## gaseous HNC, name: hydrogen isocyanide
ωB97M-V//ωB97X-D3(BJ) results
change in the cation's energy on relaxing from the neutral's geometry: -0.09 eV

## bare (0001) face of ruthenium, reaction Ru(dmbd)(CO)3 → Ru(dmbd)(CO)3* (between the inhibitors; Ru(dmbd)(CO)3 = tricarbonyl(2,3-dimethylbutadiene)ruthenium) at a full inhibitor layer of butanal (bound by butanal → C4H7O* + ½ H2; 3.8 per nm²), less one molecule per cell,, 1.57 nm² supercell, gas pressure 10 Pa
transition-state theory on r2SCAN+rVV10 results
remark: not checked against measurements; from a constrained structure, not a true saddle; the inhibitors move aside, over an unknown barrier; the top may be a constrained point on the way into the layer; with estimated vibrations
log10 of the net rate per site in s⁻¹, ignoring competing reactions (150 °C): -4.3
log10 of the net rate per site in s⁻¹, ignoring competing reactions (250 °C): -3.9
log10 of the net rate per site in s⁻¹, ignoring competing reactions (350 °C): -3.7

## CHCHC(ads) → CCHC(ads) + H(ads) on Rh(111) at a C precoverage of 4.0 nm⁻², slab cell with a surface area of 1.01 nm²
optB88-vdW//rev-vdW-DF2 results
remark: not checked against measurements; the layer rearranges into a higher form than its reference, and a lower one may exist
reaction energy (each species adsorbed separately): 0.37 eV

## thiophene adsorbed on diamond(100)-(2×1), with one H on each dimer atom, coverage 0.99 × 10¹⁴ cm⁻², molecular state
r2SCAN+rVV10 results
shortest nonbonded distance from adsorbate S to surface H: 3.02 Å

## gaseous In(C5H10NOS)(Et)2 (C5H10NOS has SMILES CCN(CC)C(=O)[S-]), from the crystal with space group P21/c, 4 formula units per primitive cell
rev-vdW-DF2 results
dipole moment: 1.99 D
lowest harmonic wavenumber: 24 cm-1
mean In-S bond length: 2.626 Å
mean In-C bond length: 2.179 Å

## free-standing (011) slab of monoclinic (P21/c) Hf0.5Zr0.5O2 with 8 cation layers, alternating Hf and Zr planes, -3% biaxial strain, clean surfaces
PBEsol in Quantum ESPRESSO on r2SCAN+rVV10 geometries results
remark: not checked against measurements
surface energy (mean of both faces, relative to the equally strained crystal): 1.6 J/m²

## wz-GaN with a cation-site Lu concentration of 33.3%, (0001) monodomain film, in-plane biaxial strain +3%, a single quasi-random Ga32Lu16N48 configuration
r2SCAN+rVV10 results
remark: this method missed its lab check
piezoelectric constant d33,f of a clamped film (along its normal): 13.27 pm/V

## single titanium adatom on suspended monolayer MoTe2 (1H polytype) without defects, where the atom settles on the sheet
r2SCAN+rVV10 results
Bader charge of Ti: 0.93 e
Hirshfeld moment of Ti: 2.31 μB
net spin moment: 4 μB
shortest Ti-Te distance: 2.69 Å

## the gas-phase reaction [InFCl2]2 → 2 InFCl2
a collision-limit estimate on CCSD(T)//PBE0-D3(BJ) results
remark: not checked against measurements
log10 of an upper bound on the high-pressure rate constant in s⁻¹ (200 °C): -2.4
log10 of an upper bound on the high-pressure rate constant in s⁻¹ (300 °C): 1.4
log10 of an upper bound on the high-pressure rate constant in s⁻¹ (400 °C): 4.1

## H_i defect in amorphous In-Ga oxide, cation ratio In:Ga = 1:2, mean value over samples
DD-PBE0 results
remark: a learned potential made the glass; the activation energy is too high, to judge by measurements
long-range migration barrier from the deepest site (charge +1): 1.43 eV

## pristine TiN(100), surface Ti atom (bonded to 5 N, and to F of the adsorbate; level with the adsorbate-free surface's top heavy atom; one of 4 alike) beside the adsorbed product of the step MoF6 → MoF5* + F*, adsorbate coverage of 0.86 per nm²
r2SCAN ΔSCF on r2SCAN+rVV10 geometries results
remark: its lab check passed, but had no case like this; the program warned about the relaxation's electronic state; may be in another magnetic state; its calibration, in a metal, may not carry over; the product may have lower forms; may include a change of magnetic state
core-level Ti 2p3/2 binding energy (from the Fermi level, calibrated to one measured line): 453.75 eV

## phenol adsorbed on Si(100)-(2×1), with one OH and one H on each dimer, and every OH on the same side of the row, coverage 0.85 × 10¹⁴ cm⁻², molecular state
ωB97M-V//r2SCAN+rVV10 results
remark: not checked against measurements
adsorption energy (negative if bound): -0.84 eV